According to PBEsol, MoIr6Ga in P4/mmm has an E$_f$ of -0.27 eV/atom.

At the LDA level, Pd8SeS in P-4 (remark: doubtful: it includes the strain energy of another functional's geometry) shows an E$_f$ of -0.18 eV/atom.

At the r2SCAN level, Sc5Ru4Au in P4/mmm shows an E$_f$ of -0.70 eV/atom.

At the r2SCAN+D3(BJ) level, an isolated sheet of monoclinic TiSnTaS$_6$ in Cm, no. 8 (1 layer) shows an E$_f$ of -1.04 eV/atom.